One Xe atom in GeSe2 glass (energetically preferred site in one glass model, centered 1.84 Å from the nearest atom of the unperturbed network, closest approach Xe–Se at 3.60 Å) was studied in rev-vdW-DF2 on r2SCAN+rVV10 geometries (remark: not checked against measurements; a learned potential made the glass; counted from a lower form of the glass), where its E_sol (vs. free gas, < 0 if bound) equals -0.17 eV. Within DFT-r2SCAN, Ca on Zr's site next to F on O's site in monoclinic ZrO2 (space group P21/c) (charge -1, on the O site with 3 Zr at 2.05 to 2.16 Å) (remark: such values missed their lab check) is found to have an initial-state O 1s core-level binding energy shift relative to the pristine crystal for an atom 3.3 Å from the defect center of -0.08 eV, an initial-state O 1s core-level binding-energy shift relative to the perfect crystal (single atom 3.4 Å from the defect center, lower value of the 2 inequivalent sites at that distance) of -0.42 eV, an initial-state O 1s core-level shift (CLS, binding-energy scale) from pristine bulk for one atom in the shell 3.4 Å from the defect center, higher in value of the shell's 2 site classes of -0.12 eV, an initial-state O 1s core-level binding-energy shift relative to the perfect crystal (single atom 3.6 Å from the defect center, lower value of the 2 inequivalent sites at that distance) of -0.13 eV and an initial-state O 1s core-level binding energy shift relative to the pristine crystal, averaged over 2 atoms at 3.6 Å from the defect center (higher value of 2 inequivalent site types at that distance) of -0.07 eV. Within rev-vdW-DF2//r2SCAN+rVV10, the reaction S(g) → S(surface) on S-covered Al(100) at a coverage of 0.8 S atoms/nm², starting from the clean surface (1.27 nm² surface cell) (remark: r2SCAN+rVV10 missed its lab check) is found to have a ΔEr averaged over coverage from 0 to this value of -4.94 eV. Within r2SCAN+rVV10 on r2SCAN geometries, a single Co impurity in organosilicate low-k glass (SiCOH) with one methyl group for each three Si (charge 0 e, most stable site in each amorphous cell, cell-averaged) (remark: not checked against measurements; the glass is a bond-switching model) is found to have a solution energy referenced to bulk Co of 3.54 eV and a solution energy relative to a free Co atom of -1.35 eV. the P21/c monoclinic phase of Hf0.25Zr0.75O2 with Ti dopants occupying 6.25% of cation sites (unstressed, disorder represented by a single Zr23Hf7Ti2O64 quasirandom cell) was studied in r2SCAN+rVV10, where its ECN of Ti equals 5.7, its average bond length of Ti equals 2.010 Å, its ECN of Zr equals 6.7, its average bond length of Zr equals 2.138 Å, its ECN of Hf equals 6.8 and its average bond length of Hf equals 2.128 Å. Interstitial He at the 30° Shockley partial in C (space group Fd-3m) (Burgers vector 1/6⟨112⟩, line along ⟨110⟩, glide plane (111), core structure: glide set, with its core atoms paired along the line, one defect per 10.1 Å of line) was studied in HSE06 on r2SCAN geometries (remark: not checked against measurements), where its ground-state charge of the core-segregated defect with EF at the middle of the band gap equals 0.00 e and its stable q (bulk site, EF − EV = Eg/2) equals 0.00 e. gaseous Se(vinyl)Cl (name: chloro(vinyl)selenium) was studied in binary-encounter-Bethe (BEB) theory on G0W0 levels//ωB97X-D3(BJ) (remark: not checked against measurements), where its electron energy E_max at peak ionization cross section equals 66 eV. Within DFT-HSE06, an O vacancy near the interface of HfO2/SiO2 on the (001) surface of Si (1.8 Å into amorphous HfO2 from interface 3 (the second SiO2/HfO2 interface), site bonded to 3 Hf) (remark: one site in one model; shallow levels aren't counted; a lower structure may be missing) is found to have an equilibrium trap charge state with EF at Ev of Si of 2 e and a q at EF = E_CBM of Si of 1 e. cubic In2O3 (space group Ia-3) in which Pb replaces 3.12% of the In atoms (9.5×10²⁰ cm⁻³) (periodic neutral impurity centers of point group 2, first coordination shell of 6 O, pristine r2SCAN lattice vectors, non-SOC calculation) was studied in HSE06 on r2SCAN geometries (remark: not checked against measurements), where its calculated bandgap of the undoped material equals 2.587 eV. Within transition-state theory on r2SCAN+rVV10, the reaction Si-N + CH3OH → Si-OCH3 + H-N of one molecule with one Si-N bond in Si2N2O glass (for a single 1.72 Å bond selected for its low transition-state energy, attacked Si coordinated by 1 O and 3 N, leaving N by 3 Si at 87° and 122° to that bond) (remark: not checked against measurements; a learned potential made the glass; may be several orders of magnitude too high; the attacked bond doesn't fully break; no tunnelling or back reaction) is found to have a log10 of the rate constant in s⁻¹ from the pre-reaction complex at 25 °C of -2.7 and a base-10 logarithm of the per-bond reaction rate in s⁻¹ under equilibrium with the gas phase (p = 1 bar, T = 25 °C) of -12.1. The O recoil in indium gallium zinc oxide (layered, Ga/Zn-ordered structure, axes b < a < c, bonded to 3 In and 1 Zn, 182-atom cell at 0 K, kicked along [0.04 1 0.49], 31° from pointing at a bonded neighbour, on a line that passes 1.1 Å from the O atom 2.6 Å ahead, one trajectory after a recoil of 20.6 eV) was studied in HSE06 on r2SCAN geometries (remark: not checked against measurements; may be off, as a trajectory didn't conserve energy well), where its excess potential energy ΔE_pot over the pristine lattice at the trajectory's highest-energy snapshot equals 15.54 eV. Within r2SCAN on HSE06 geometries, Ti_Al–S_N in w-aluminium nitride (charge +1, spin 1/2, about Cs symmetry, nucleus: Al with 4 N at 1.86 to 1.94 Å, 2.76 Å from the atom with the most spin, mean of 2 alike) (remark: the isotropic part lacks core polarization) is found to have an isotropic hyperfine parameter a for ²⁷Al of 13.5 MHz and a ²⁷Al anisotropic hyperfine constant b (A∥ = a + 2b) of -0.47 MHz. Within DFT-HSE06, W on Hf's site in HfO2 (space group Pca21) (charge -1, spin 3/2, about C1 symmetry, nucleus: Hf with 7 O at 2.04 to 2.23 Å, 3.41 Å from the atom with the most spin) (remark: hardly checked against measurements for such a metal; the electron may be partly the host's own; the isotropic part lacks core polarization) is found to have a ¹⁷⁷Hf isotropic hyperfine parameter a_iso of 4.14 MHz and an axial part (A∥ − A_iso)/2 of the ¹⁷⁷Hf hyperfine tensor of 0.19 MHz. Within r2SCAN ΔSCF on r2SCAN+rVV10 geometries, a C atom (bonded to 2 H, C and Al, and to Ga of the surface) of intact adsorbed AlEt3 on pristine GaN(10-10) (surface concentration Γ = 1.01 nm⁻²) (remark: not checked against measurements; at best metastable, as a reacted form is lower) is found to have a C 1s BE shift from C bound to 2 H, C and Al in gas-phase TEAl of 0.00 eV, a C 1s core-level shift, initial-state term, relative to C with 2 H, C and Al neighbors in gaseous Al(C2H5)3 of 1.78 eV and a final-state part of the C 1s CLS vs. C bonded to 2 H, C and Al in gas-phase triethylaluminum of -1.78 eV. Within harmonic transition-state theory on r2SCAN+rVV10//rev-vdW-DF2, the reaction Ir(hfac)(CO)2* → Ir(CF3C(O)CC(CF3)O)(CO)2* + H* on Ir(211) precovered with 5.5 CH3 per nm² (1.82 nm² cell, hfac: hexafluoroacetylacetonate) (remark: the same calculation in rev-vdW-DF2 missed its lab check on clean surfaces' barriers; may be too fast, as any rise to the separated fragments isn't counted) is found to have a lg(k_fwd/s⁻¹) at 200 °C of 5.2, a lg(k_fwd/s⁻¹) at 300 °C of 6.6, a lg(k_fwd/s⁻¹) at 400 °C of 7.7 and a log10 of the reactive sticking coefficient at 300 °C, neglecting site blocking by the layer of 0.0. Within transition-state theory on r2SCAN+rVV10, the reaction Si-C + CH3OH → Si-OCH3 + H-C of one molecule with one Si-C bond in amorphous SiC:H dielectric whose H atomic fraction is 42% (represented by Si40C44H60) (one reaction site selected for a low transition state, bond length 1.88 Å, 4 C on the attacked Si, 4 Si on the leaving C, angles to that bond at C of 85°, 119° and 137°) (remark: not checked against measurements; the glass is a bond-switching model; other bonds change too; the attacked bond doesn't fully break; no tunnelling or back reaction) is found to have a log10 of the pre-exponential factor in s⁻¹ at 25 °C, including the zero-point contribution of 14.9, a log10 of the rate constant in s⁻¹ from the pre-reaction complex at 400 °C of 3.1, a base-10 logarithm of the per-bond reaction rate in s⁻¹ under equilibrium with the gas phase (p = 1 bar, T = 400 °C) of -3.9, a log10 of the pre-exponential factor in s⁻¹ at 400 °C, including the zero-point contribution of 13.4, a log10 of the rate constant in s⁻¹ from the pre-reaction complex at 900 °C of 7.0 and a base-10 logarithm of the per-bond reaction rate in s⁻¹ under equilibrium with the gas phase (p = 1 bar, T = 900 °C) of -0.3. Within PBEsol ΔSCF on r2SCAN+rVV10 geometries, a surface Ru atom (bonded to O and 9 Ru, and to S of the adsorbate; 1.1 Å below the adsorbate-free surface's top heavy atom; one of 2 alike) beside intact adsorbed SF4 on Ru(0001), with a quarter layer of O in hcp hollows (2×2) (coverage 0.99 per nm²) (remark: its lab check passed, but had no case like this; at best metastable, as a reacted form is lower; a bond of the surface opens) is found to have an EB(Ru 3d5/2) (EF = 0, calibrated to one experimental line) of 279.98 eV and a Ru 3d5/2 BE shift from the substrate signal of -0.02 eV. Within r2SCAN ΔSCF on r2SCAN+rVV10 geometries, a surface O atom (bonded to H and Zn, and to Al of the adsorbate; 0.6 Å above the adsorbate-free surface's top heavy atom; one of 2 alike) beside intact adsorbed AlCl3 on hydroxylated wz-ZnO(0001) (5.6 μ-OH nm⁻²) (surface concentration Γ = 0.92 nm⁻²) (remark: its lab check passed, but had no case like this; the slab has an unscreened polarization field; partly dissociated, with a bond stretched by over 18%; the slab's own field lowers the top's lines by roughly 0.2 eV against the substrate's; at best metastable, as a reacted form is lower; a bond of the surface opens) is found to have an O 1s BE (vs. E_vac of the adsorbate-free surface, one-point calibration to experiment) of 535.33 eV, an O 1s BE shift from the substrate signal of 2.05 eV and an O 1s XPS shift due to initial-state effects, measured from the substrate's own peak of 0.58 eV. Randomly distributed substitutional Zn on Al sites in nickel monoaluminide (space group No. 221) (50% of Al sites, equivalent to 25.0 per 100 total lattice sites, no thermal vibrations, isotropic average) was studied in r2SCAN + Kubo-Greenwood on PBEsol geometries, where its residual resistivity ρ0 equals 5.6 uOhm cm and its specific residual resistivity of the defects ρ0/c equals 0.22 μΩ cm per % of sites. The reaction Ga(CH3)2* → GaCH3* + CH3(g) (desorption of a radical) at a surface As atom on InAs (110) surface, otherwise clean (1.57 nm² surface cell) was studied in r2SCAN+rVV10 (remark: not checked against measurements; includes a rearrangement of the surface), where its E_des equals 2.84 eV. Within RPBE//rev-vdW-DF2, SiI3OCH3 on the Si-terminated ZrSi2(021) surface (axes c < a < b) (remark: the same calculation in rev-vdW-DF2 missed its lab check) is found to have an adsorption energy E_ads (negative = bound) of 0.24 eV and a formation energy with respect to gaseous CH4, H2O, SiH4, HI and H2 of -0.92 eV. Zr(NMe2)4 adsorbed on bare GaAs(110) (coverage 0.74 per nm², intact) was studied in r2SCAN+rVV10, where its deformation energy of the surface equals 0.84 eV, its adsorbate distortion energy equals 1.26 eV, its interaction energy between the distorted adsorbate and distorted surface equals -4.28 eV and its E_ads,nl (nonlocal dispersion part of the adsorption energy) equals -0.88 eV. the gas-phase dissociative electron attachment e⁻ + BMe3(NHMe2) → BMe2(NHMe2)⁻ (as loosely held pieces) + CH3 was studied in CCSD(T)//ωB97X-D3(BJ) (remark: not checked against measurements), where its 0 K thermochemical threshold energy equals 4.69 eV. The point defect Tc_Ti in tetragonal strontium titanium oxide (charge +1, spin 1, about C1 symmetry, nucleus: O with 1 Ti at 1.90 Å, 1 Tc at 2.01 Å and 2 Sr at 2.71 to 2.75 Å, 2.01 Å from the atom with the most spin) was studied in PBEsol on HSE06 geometries (remark: some of the distortion may be the host's own), where its Fermi contact hyperfine coupling a_iso of ¹⁷O equals 1.92 MHz, its anisotropic part b of the ¹⁷O hyperfine interaction (A∥ = a_iso + 2b) equals 2.03 MHz, its ¹⁷O quadrupolar coupling constant CQ equals -2.35 MHz and its spin density integrated over the atom's Voronoi cell equals 0.069 electrons.